First-principles data

theta-Al<sub>2</sub>O<sub>3</sub> (space group C2/m), complex of fluorine substituting for oxygen and hafnium substituting for aluminum, charge -1, spin 1/2, on the O site with 3 Al at a mean 1.83 Å and the Al site with 6 O at a mean 1.93 Å, about C1 symmetry, nucleus: O with 3 Al at 1.79 to 2.03 Å and 1 Hf at 2.19 Å, 2.19 Å from the atom with the most spin by r2SCAN on HSE06 geometries => ¹⁷O NQCC 1.91 MHz, Voronoi spin population of the atom 0.058 electrons